Calculated properties

compound & system & theory & remark & result \\
\hline
gas-phase reaction Ga(iPr-fmd) → Ga + iPr-fmd & iPr-fmd: N,N'-diisopropylformamidinato & a collision-limit estimate on r²SCAN-D4//PBE0-D3(BJ) & not checked against measurements & log10 of an upper bound on the high-pressure rate constant in s⁻¹ at 200 °C -20.7; log10 of an upper bound on the high-pressure rate constant in s⁻¹ at 300 °C -14.1; log10 of an upper bound on the high-pressure rate constant in s⁻¹ at 400 °C -9.4 \\
gas-phase reaction [SnF2]2 → 2 SnF2 & - & a collision-limit estimate on ωB97M(2)//PBE0-D3(BJ) & not checked against measurements & log10 of an upper bound on the high-pressure rate constant in s⁻¹ at 200 °C 1.1; log10 of an upper bound on the high-pressure rate constant in s⁻¹ at 300 °C 4.1; log10 of an upper bound on the high-pressure rate constant in s⁻¹ at 400 °C 6.1 \\
gas-phase reaction Mo(CO)5(PH3) → Mo(CO)5 + PH3 & - & a collision-limit estimate on ωB97M-V//PBE0-D3(BJ) & not checked against measurements & log10 of an upper bound on the high-pressure rate constant in s⁻¹ at 200 °C 1.5; log10 of an upper bound on the high-pressure rate constant in s⁻¹ at 300 °C 4.1; log10 of an upper bound on the high-pressure rate constant in s⁻¹ at 400 °C 6.0 \\
gas-phase reaction Ge(Me-amd)2 → Ge(Me-amd) + Me-amd & Me-amd: N,N'-dimethylacetamidinato & a collision-limit estimate on CCSD(T)//PBE0-D3(BJ) & not checked against measurements; the program warned about an electronic state & log10 of an upper bound on the high-pressure rate constant in s⁻¹ at 200 °C -14.3; log10 of an upper bound on the high-pressure rate constant in s⁻¹ at 300 °C -8.1; log10 of an upper bound on the high-pressure rate constant in s⁻¹ at 400 °C -3.8 \\
the gas-phase reaction Sc(SH)3 → Sc(SH)2 + SH & - & a collision-limit estimate on ωB97M-V//PBE0-D3(BJ) & not checked against measurements & log10 of an upper bound on the high-pressure rate constant in s⁻¹ at 200 °C -23.6; log10 of an upper bound on the high-pressure rate constant in s⁻¹ at 300 °C -16.4; log10 of an upper bound on the high-pressure rate constant in s⁻¹ at 400 °C -11.3 \\
the gas-phase reaction PCl2(NH2) → PCl2 + NH2 & - & a collision-limit estimate on r²SCAN-D4//PBE0-D3(BJ) & not checked against measurements & log10 of an upper bound on the high-pressure rate constant in s⁻¹ at 200 °C -16.8; log10 of an upper bound on the high-pressure rate constant in s⁻¹ at 300 °C -10.8; log10 of an upper bound on the high-pressure rate constant in s⁻¹ at 400 °C -6.5 \\
gas-phase reaction [InI]2 → 2 InI & - & a collision-limit estimate on ωB97M-V//PBE0-D3(BJ) & not checked against measurements & log10 of an upper bound on the high-pressure rate constant in s⁻¹ at 200 °C 7.6; log10 of an upper bound on the high-pressure rate constant in s⁻¹ at 300 °C 9.2; log10 of an upper bound on the high-pressure rate constant in s⁻¹ at 400 °C 10.3 \\
the gas-phase reaction Si(OMe)4 → Si(OMe)3 + OMe & - & a collision-limit estimate on r²SCAN-D4//PBE0-D3(BJ) & not checked against measurements & log10 of an upper bound on the high-pressure rate constant in s⁻¹ at 200 °C -33.4; log10 of an upper bound on the high-pressure rate constant in s⁻¹ at 300 °C -24.1; log10 of an upper bound on the high-pressure rate constant in s⁻¹ at 400 °C -17.6 \\
gas-phase reaction Ta(NtBu)(OtBu)3 → Ta(NtBu)(OtBu)2 + OtBu & - & a collision-limit estimate on PBE0-D3(BJ) & not checked against measurements & log10 of an upper bound on the high-pressure rate constant in s⁻¹ at 200 °C -30.4; log10 of an upper bound on the high-pressure rate constant in s⁻¹ at 300 °C -21.2; log10 of an upper bound on the high-pressure rate constant in s⁻¹ at 400 °C -14.8 \\
gas-phase reaction [YH3]2 → 2 YH3 & - & a collision-limit estimate on PBE0-D3(BJ) & not checked against measurements & log10 of an upper bound on the high-pressure rate constant in s⁻¹ at 200 °C -12.9; log10 of an upper bound on the high-pressure rate constant in s⁻¹ at 300 °C -7.3; log10 of an upper bound on the high-pressure rate constant in s⁻¹ at 400 °C -3.3 \\
gas-phase reaction ZnH(OEt) → Zn(OEt) + H & - & a collision-limit estimate on ωB97M-V//PBE0-D3(BJ) & not checked against measurements & log10 of an upper bound on the high-pressure rate constant in s⁻¹ at 200 °C -21.3; log10 of an upper bound on the high-pressure rate constant in s⁻¹ at 300 °C -14.7; log10 of an upper bound on the high-pressure rate constant in s⁻¹ at 400 °C -10.0 \\
gas-phase reaction BH3(OH2) → BH3 + H2O & - & a collision-limit estimate on PBE0-D3(BJ) & not checked against measurements & log10 of an upper bound on the high-pressure rate constant in s⁻¹ at 200 °C 10.1; log10 of an upper bound on the high-pressure rate constant in s⁻¹ at 300 °C 11.2; log10 of an upper bound on the high-pressure rate constant in s⁻¹ at 400 °C 12.0 \\
gas-phase reaction BMe2(vinyl) → BMe2 + vinyl & - & a collision-limit estimate on CCSD(T)//PBE0-D3(BJ) & not checked against measurements & log10 of an upper bound on the high-pressure rate constant in s⁻¹ at 200 °C -32.8; log10 of an upper bound on the high-pressure rate constant in s⁻¹ at 300 °C -23.6; log10 of an upper bound on the high-pressure rate constant in s⁻¹ at 400 °C -17.2 \\
gas-phase reaction [V(NHMe)4]2 → 2 V(NHMe)4 & - & a collision-limit estimate on ωB97M-V//PBE0-D3(BJ) & not checked against measurements; spin-contaminated; a ground state's spin is unsure; at the collision or kT/h limit & log10 of an upper bound on the high-pressure rate constant in s⁻¹ at 200 °C 13.0 \\
gas-phase reaction Si(NMe2)3(NC4H8) → Si(NMe2)3 + NC4H8 & NC4H8: pyrrolidino & a collision-limit estimate on CCSD(T)//PBE0-D3(BJ) & not checked against measurements & log10 of an upper bound on the high-pressure rate constant in s⁻¹ at 200 °C -24.6; log10 of an upper bound on the high-pressure rate constant in s⁻¹ at 300 °C -16.6; log10 of an upper bound on the high-pressure rate constant in s⁻¹ at 400 °C -11.0 \\
gas-phase reaction SnMe3(acac) → SnMe2(acac) + Me & acac: acetylacetonato & a collision-limit estimate on ωB97M-V//PBE0-D3(BJ) & not checked against measurements & log10 of an upper bound on the high-pressure rate constant in s⁻¹ at 200 °C -12.6; log10 of an upper bound on the high-pressure rate constant in s⁻¹ at 300 °C -7.2; log10 of an upper bound on the high-pressure rate constant in s⁻¹ at 400 °C -3.4 \\
the gas-phase reaction Ti(C5Me5)(OiPr)3 → Ti(C5Me5)(OiPr)2 + OiPr & - & a collision-limit estimate on ωB97M-V//PBE0-D3(BJ) & not checked against measurements & log10 of an upper bound on the high-pressure rate constant in s⁻¹ at 200 °C -18.8; log10 of an upper bound on the high-pressure rate constant in s⁻¹ at 300 °C -11.8; log10 of an upper bound on the high-pressure rate constant in s⁻¹ at 400 °C -6.9 \\
gas-phase reaction SbCl → Sb + Cl & - & a collision-limit estimate on ωB97M(2)//PBE0-D3(BJ) & not checked against measurements & log10 of an upper bound on the high-pressure rate constant in s⁻¹ at 200 °C -18.3; log10 of an upper bound on the high-pressure rate constant in s⁻¹ at 300 °C -12.6; log10 of an upper bound on the high-pressure rate constant in s⁻¹ at 400 °C -8.5 \\
gas-phase reaction ZnHBr → ZnH + Br & - & a collision-limit estimate on r²SCAN-D4//PBE0-D3(BJ) & not checked against measurements & log10 of an upper bound on the high-pressure rate constant in s⁻¹ at 200 °C -27.6; log10 of an upper bound on the high-pressure rate constant in s⁻¹ at 300 °C -20.0; log10 of an upper bound on the high-pressure rate constant in s⁻¹ at 400 °C -14.7 \\
gas-phase reaction ZrCl4(SMe2) → ZrCl4 + Me2S & - & a collision-limit estimate on ωB97M(2)//PBE0-D3(BJ) & not checked against measurements & log10 of an upper bound on the high-pressure rate constant in s⁻¹ at 200 °C 9.4; log10 of an upper bound on the high-pressure rate constant in s⁻¹ at 300 °C 10.9; log10 of an upper bound on the high-pressure rate constant in s⁻¹ at 400 °C 11.9 \\
gas-phase reaction Pb(NMe2)2 → Pb(NMe2) + NMe2 & - & a collision-limit estimate on ωB97M-V//PBE0-D3(BJ) & not checked against measurements & log10 of an upper bound on the high-pressure rate constant in s⁻¹ at 200 °C -1.5; log10 of an upper bound on the high-pressure rate constant in s⁻¹ at 300 °C 2.1; log10 of an upper bound on the high-pressure rate constant in s⁻¹ at 400 °C 4.6 \\
the gas-phase reaction Ge(allyl)Cl3 → GeCl3 + allyl & - & a collision-limit estimate on ωB97M(2)//PBE0-D3(BJ) & not checked against measurements & log10 of an upper bound on the high-pressure rate constant in s⁻¹ at 200 °C -11.3; log10 of an upper bound on the high-pressure rate constant in s⁻¹ at 300 °C -6.0; log10 of an upper bound on the high-pressure rate constant in s⁻¹ at 400 °C -2.3 \\
the gas-phase reaction NbCl4(NCO) → NbCl4 + NCO & - & a collision-limit estimate on CCSD(T)//PBE0-D3(BJ) & not checked against measurements & log10 of an upper bound on the high-pressure rate constant in s⁻¹ at 200 °C -14.5; log10 of an upper bound on the high-pressure rate constant in s⁻¹ at 300 °C -8.7; log10 of an upper bound on the high-pressure rate constant in s⁻¹ at 400 °C -4.6 \\
gas-phase reaction TiCl3(OCH2CF3) → TiCl3 + OCH2CF3 & - & a collision-limit estimate on PBE0-D3(BJ) & not checked against measurements & log10 of an upper bound on the high-pressure rate constant in s⁻¹ at 200 °C -21.8; log10 of an upper bound on the high-pressure rate constant in s⁻¹ at 300 °C -14.7; log10 of an upper bound on the high-pressure rate constant in s⁻¹ at 400 °C -9.7 \\